According to r²SCAN ΔSCF on r²SCAN+rVV10 geometries, a surface Ti atom (bonded to 8 Si, and to F of the adsorbate; 0.1 Å above the adsorbate-free surface's top heavy atom; one of 3 alike) beside reacted ClF3 (split into Cl (on Ti) and 3 × F (on Ti)) on clean (001) face of TiSi2 in the C54 structure (areal coverage of 0.64 per square nanometer) (remark: its lab check passed, but had no case like this; the thin slab distorts; the surface is metastable, as it has a lower form; other products may be lower) has a core-level Ti 2p3/2 binding-energy shift (relative to the substrate's own line) of 1.20 eV, an initial-state part of the Ti 2p3/2 shift (relative to the substrate's own line) of 1.36 eV and a final-state (screening) part of the Ti 2p3/2 shift (relative to the substrate's own line) of -0.16 eV.
At the RPBE ΔSCF on r²SCAN+rVV10 geometries level, a surface Ti atom (bonded to 5 N, and to Cl of the adsorbate; 0.1 Å above the adsorbate-free surface's top heavy atom; one of 2 alike) beside the adsorbed product of the step HfCl3* → HfCl2* + Cl* (earlier: HfCl4 dissociates at its bond to Cl) on clean (100) surface of TiN (areal coverage of 0.86 per square nanometer) (remark: its lab check passed, but had no case like this; the product may have lower forms) shows a core-level Ti 2p3/2 binding-energy shift (relative to the substrate's own line) of 0.49 eV.
At the PBEsol ΔSCF on r²SCAN+rVV10 geometries level, a surface Ti atom (bonded to 7 O; 1.4 Å below the adsorbate-free surface's top heavy atom) beside reacted F2 (split into 2 × F (on Ti)) on bare anatase-phase TiO2 (101) substrate (areal coverage of 0.86 per square nanometer) (remark: its lab check passed, but had no case like this; other products may be lower; less sure for a transition metal in a compound) shows a core-level Ti 2p3/2 binding-energy shift (relative to the substrate's own line) of 0.14 eV.